Computed values

r2SCAN+rVV10 run on In and Y co-doped wurtzite AlN (16.7% and 16.7% of cation sites, respectively), zero pressure, one Al₃₂In₈Y₈N₄₈ SQS finished: (Z*11 + Z*22)/2 of Al, mean, with axis 3 along c = 2.60 e, mean Z*33 of Al (3 ∥ c) = 2.71 e, (Z*11 + Z*22)/2 of In, mean, with axis 3 along c = 2.68 e, mean Z*33 of In (3 ∥ c) = 2.92 e, (Z*11 + Z*22)/2 of Y, mean, with axis 3 along c = 3.18 e, mean Z*33 of Y (3 ∥ c) = 3.32 e
r2SCAN+rVV10 run on wurtzite AlN with Be on 4.17% of the cation sites and Ge on 4.17% of the cation sites, stress-free, one quasi-random Al44Be2Ge2N48 cell finished: (Z*11 + Z*22)/2 of Al, mean, with axis 3 along c = 2.53 e, mean Z*33 of Al (3 ∥ c) = 2.69 e, (Z*11 + Z*22)/2 of Be, mean, with axis 3 along c = 1.81 e, mean Z*33 of Be (3 ∥ c) = 1.85 e, (Z*11 + Z*22)/2 of Ge, mean, with axis 3 along c = 2.97 e, mean Z*33 of Ge (3 ∥ c) = 3.15 e
r2SCAN+rVV10 run on Al₀.₇₅Sc₀.₂₅N (wurtzite), Zr content 18.8% of cation sites, compensating cation vacancies 6.25% of cation sites, zero pressure, one Al₂₄Sc₁₂Zr₉N₄₈ SQS finished: (Z*11 + Z*22)/2 of Al, mean, with axis 3 along c = 2.71 e, mean Z*33 of Al (3 ∥ c) = 2.96 e, (Z*11 + Z*22)/2 of Zr, mean, with axis 3 along c = 4.08 e, mean Z*33 of Zr (3 ∥ c) = 4.64 e, (Z*11 + Z*22)/2 of Sc, mean, with axis 3 along c = 3.12 e, mean Z*33 of Sc (3 ∥ c) = 3.52 e
r2SCAN+rVV10 run on polar orthorhombic (Pca21) HfO2 with Al on 6.25% of the cation sites and compensating vacancies on 1.56% of the O sites, (001) film at 0% biaxial strain, one quasi-random Hf30Al2O63 cell finished: mean Z* of Al = 3.35 e, mean Z* of Hf = 5.15 e, mean Z* of O = -2.56 e